DFT results

| Compound | Space group | Functional | Average volume per atom [Å^3/atom] |
|---|---|---|---|
| Mg2Pd6B | P-62m | DFT (r2SCAN) | 14 |
| BaTe3O9 | P2_1/m | hybrid DFT (HSE06) | 15 |